Simulation summary

## KV3O7 (C2/m)
r2SCAN results
remark: the magnetic order is undecided
magnetic moment: 0.18 μB per atom

## MgSn2Bi2 (Cmc21)
r2SCAN results
magnetic moment: 0.00 μB per atom

## IrLa6O12 (R-3, rhombohedral)
r2SCAN results
remark: the magnetic order is undecided
magnetic moment: 0.16 μB per atom

## C3CdHf4 (P6_3/mmc, hexagonal)
r2SCAN results
magnetic moment: 0.00 μB per atom

## Mg3ZnO4 (Pm-3m)
HSE06 results
magnetic moment: 0.00 μB per atom

## FeSe3Ta (P2_1/m, monoclinic)
r2SCAN+rVV10 results
magnetic moment: 0.00 μB per atom

## Gd3O16V4Y (C222, orthorhombic)
r2SCAN results
remark: the magnetic order is undecided
magnetic moment: 0.29 μB per atom

## K4Si23 clathrate
r2SCAN results
magnetic moment: 0.00 μB per atom

## Au2Ga2Mg (Pmmn, orthorhombic)
r2SCAN+rVV10 results
magnetic moment: 0.00 μB per atom

## BaO3Sn2 (C2/c, monoclinic)
r2SCAN+rVV10 results
magnetic moment: 0.00 μB per atom

## AsN3Th3 (R-3, rhombohedral)
r2SCAN results
magnetic moment: 0.00 μB per atom

## MgN2Zn2 (P-3m1, trigonal)
rev-vdW-DF2 results
magnetic moment: 0.00 μB per atom